{"formula": "the intermediate in the aqueous cleavage of the Ge-N bond of Ge(OH)3-NH2 (a cluster model of the oxidised surface of a nitride of Ge) by water", "case": "3 further explicit waters, in pure water, associative path; at this point: adduct", "xc": "B3LYP-D4/C-PCM", "internuclear distance of the scissile Ge–N bond to the leaving group [Å]": 2.060}
{"formula": "the second intermediate in the aqueous cleavage of the Ge-N bond of Ge(OH)3-NHGe(OH)3 (a cluster model of the oxidised surface of a nitride of Ge) by water", "case": "3 further explicit waters, in pure water, associative path; at this point: adduct", "xc": "B3LYP-D4/C-PCM", "internuclear distance of the scissile Ge–N bond to the leaving group [Å]": 2.095}
{"formula": "gaseous GeN⁺", "case": "triplet, cation of: germanium mononitride", "xc": "ωB97X-D3(BJ)", "interatomic distance d(Ge-N) [Å]": 1.894}
{"formula": "first transition state in the aqueous cleavage of the Ge-N bond of Ge(OH)3-NHGeH3 (a cluster model of germanium oxynitride) by HF", "case": "3 further explicit waters, etchant at 1 mol/L, associative path; at this point: Ge-F forms", "xc": "B3LYP-D4/C-PCM", "internuclear distance of the scissile Ge–N bond to the leaving group [Å]": 1.918, "imaginary frequency magnitude [1/cm]": 82, "forming Ge–F bond distance [Å]": 2.562, "angle between the incoming and leaving groups at the reaction center [°]": 74}
{"formula": "third transition state in the aqueous cleavage of the Ge-N bond of Ge(OH)3-NHGe(OH)3 (a cluster model of the oxidised surface of a nitride of Ge) by HF2⁻", "case": "3 further explicit waters, etchant at 1 mol/L, associative path; at this point: Ge-N breaks", "xc": "B3LYP-D4/C-PCM", "internuclear distance of the scissile Ge–N bond to the leaving group [Å]": 2.954, "imaginary frequency magnitude [1/cm]": 91}
{"formula": "third transition state in the aqueous cleavage of the Ge-N bond of Ge(OH)3-NH2 (a cluster model of the oxidised surface of a nitride of Ge) by H2O2 (keeping its O-O bond)", "case": "3 further explicit waters, etchant at 1 mol/L, associative path; at this point: 3 H transfers", "xc": "B3LYP-D4/C-PCM", "internuclear distance of the scissile Ge–N bond to the leaving group [Å]": 2.065, "imaginary frequency magnitude [1/cm]": 674}